- HfW2VO8 [P2/m]: PBEsol ⟨d⟩ from the V site to its 6 NNs 2.021 Å
- V₂WTiO₈ [Pm, #6]: PBEsol ⟨d⟩ from the V site to its 6 NNs 1.951 Å
- Ba₂LaVO₆ [C2/m, #12]: PBEsol ⟨d⟩ from the V site to its 6 NNs 1.892 Å
- HfVNb₂N₄ [P2/m, #10]: PBEsol ⟨d⟩ from the V site to its 6 NNs 2.125 Å
- Ta₅VN₆ [Cm, #8]: PBEsol ⟨d⟩ from the V site to its 6 NNs 2.104 Å
- WV₃O₈ [C2/m, #12]: r²SCAN ⟨d⟩ from the V site to its 6 NNs 1.971 Å
- W2V2S3Se5 [Pm]: PBE+D3(BJ) ⟨d⟩ from the V site to its 6 NNs 2.438 Å
- TaVO₅ [Pm, #6], lattice fixed to that of TaNbO₅: LDA ⟨d⟩ from the V site to its 6 NNs 1.963 Å